First-principles data

| Crystal | Space group | System | Theory | Remark | Result |
|---|---|---|---|---|---|
| monoclinic Au4AgIn | C2/m | - | r2SCAN | - | bulk modulus 127 GPa |
| tetragonal GaB2N2P | I-4m2 | ε_biax = -1.5% in the (110) plane | DD-r2SCANH | - | calculated band gap 1.89 eV |
| PtPbF6 | R-3 | - | HSE12s | doubtful: it relaxed to a cell whose proportions differ from the given one's by over 8% | calculated band gap 4.78 eV |
| trigonal Sc2O2Se | P-3m1 | - | LDA | - | hole mass (harmonic mean over directions) 0.468 m_e |
| YSc2In2N5 | I4/mmm | - | PBEsol | without LO-TO splitting | highest zone-center phonon 605 cm⁻¹ |
| ScTlSnBr6 | P312 | -0.75% uniaxial strain along [1-100] | r2SCAN | - | volume 36.3 Å³ per atom |
| tetragonal ScNbSn | P4/nmm | fixed ScNbGe cell | r2SCAN | - | density of states within about 0.2 eV of the Fermi level 0.883 states/eV per atom; Drude plasma energy (mean over directions) 3.965 eV; Drude plasma energy (in the basal plane) 4.253 eV; Drude plasma energy (along c) 3.316 eV; resistivity times mean free path, ρλ (mean over directions) 11.20 10⁻¹⁶ Ω m²; resistivity times mean free path, ρλ (in the basal plane) 10.38 10⁻¹⁶ Ω m² |
| monoclinic AgInSeTe | Cc | - | HSE06 | - | volume 31.1 Å³ per atom |
| YSbO2F2 | P-4m2 | - | optB88-vdW | - | formation energy -2.99 eV per atom |
| tetragonal GeSi3 | P-4m2 | +2.4% [100] uniaxial strain | r2SCAN-L | - | volume 20.9 Å³ per atom |
| TiPd | P4/nmm | - | revTPSS | - | mean Fermi velocity 2.587 10⁵ m/s |
| orthorhombic YBiO2Se | Cmcm | - | HSE06 | - | highest zone-centre vibration of the computed cell 564.8 cm⁻¹; energy of mixing from Bi2O2Se and Y2O2Se in the I4/mmm structure 7.301 meV/atom |
| cubic Ge5SiN8 | F-43m | ε_biax = -1.5% in the (111) plane | PBEsol | - | energy relative to the unstrained cell 8.795 meV/atom; mean in-plane stress, positive in tension -9.997 GPa |
| monoclinic Na4Hg4TeSe3 | Cm | - | r2SCAN | - | formation energy -0.68 eV per atom |
| cubic Fr2KYI6 | Fm-3m | - | HISS | - | calculated band gap 4.77 eV |
| Ta3AlC2 MAX phase | - | +1% [1-100] uniaxial strain | PBEsol | without LO-TO splitting | highest zone-center phonon 703 cm⁻¹ |
| tetragonal SrCuN | P4_2/mmc | - | PBEsol | - | elastic constant C44 35.44 GPa; Poisson's ratio (Hill average) 0.293; longitudinal speed of sound in a polycrystal 5.300 km/s; transverse speed of sound in a polycrystal 2.868 km/s; elastic Debye temperature 370.7 K |
| CaTiPt2In | I-4m2 | - | r2SCAN | - | lowest optical phonon at the zone centre (negative if imaginary) 69.80 cm⁻¹ |
| monoclinic Zr4CB3 | P2/m | - | PBEsol | - | bulk modulus 184 GPa |
| tetragonal Zr2Ga | I4/mcm | - | HISS+SOC | - | density of states within about 0.2 eV of the Fermi level 0.764 states/eV per atom |
| monoclinic Zr3TiSe2Te6 | P2/m | ε_biax = +1% in the (001) plane | r2SCAN | - | density of states within about 0.4 eV of the Fermi level 0.298 states/eV per atom |
| orthorhombic Ti2TaMo3 | Cmmm | - | r2SCAN+SOC | - | volume 16.0 Å³ per atom |
| tetragonal InGa2P3 | I-4m2 | ε_biax = +1.2% in the (001) plane | r2SCAN | - | lowest optical phonon at the zone centre (negative if imaginary) 73.61 cm⁻¹; mean lattice thermal conductivity at 300 K 48.84 W/(m K); lattice thermal conductivity across the c axis at 300 K 55.15 W/(m K); mean lattice thermal conductivity at 300 K with a single isotope of each element 50.84 W/(m K) |
| cubic TiNbMoCu | F-43m | ε_biax = +0.5% in the (001) plane | PET-MAD-S 1.6 (machine-learned potential) | - | energy relative to the unstrained cell 0.439 meV/atom; mean in-plane stress, positive in tension 0.827 GPa |